Computed values

CdIn4SSb4 (space group #160)
functional: r2SCAN+rVV10
shear modulus: 21 GPa
Young's modulus: 55 GPa

kesterite Cu2HgS4Sn
functional: r2SCAN+rVV10
shear modulus: 24 GPa
Young's modulus: 65 GPa

NTi2Zn (space group #63)
functional: r²SCAN
shear modulus: 111 GPa
Young's modulus: 272 GPa

CdGeRh2 (space group #123)
functional: r²SCAN
shear modulus: 64 GPa
Young's modulus: 172 GPa

NaPd2Se3 (space group #164)
functional: r2SCAN+rVV10
shear modulus: 15 GPa
Young's modulus: 39 GPa

C2HfTi2 (space group #166)
functional: r²SCAN
shear modulus: 50 GPa
Young's modulus: 136 GPa

Lu2O5Ti (space group #40)
functional: r²SCAN
shear modulus: 55 GPa
Young's modulus: 147 GPa

ZrIrIn (space group P-62m)
functional: r2SCAN+rVV10
shear modulus: 64 GPa
Young's modulus: 169 GPa

CuSb3Ti2 (space group #115)
functional: r2SCAN+rVV10
shear modulus: 57 GPa
Young's modulus: 144 GPa

BaHfN2 (space group #129)
functional: GGA-PBEsol
shear modulus: 42 GPa
Young's modulus: 113 GPa

Fe5Li5Ni2O12 (space group #5)
functional: r2SCAN+U
shear modulus: 88 GPa
Young's modulus: 221 GPa

CaF5Ni (space group #15)
functional: r²SCAN
shear modulus: 32 GPa
Young's modulus: 84 GPa

MgO6Ti2Zn (space group #146)
functional: r2SCAN+rVV10
shear modulus: 83 GPa
Young's modulus: 217 GPa

Cr3NNb3 (space group #227)
functional: r²SCAN
shear modulus: 119 GPa
Young's modulus: 301 GPa

Li2SnSe3 (space group Cc)
functional: r2SCAN+rVV10
shear modulus: 12 GPa
Young's modulus: 33 GPa

Ba3LaO4 (space group #12)
functional: r²SCAN
shear modulus: 43 GPa
Young's modulus: 110 GPa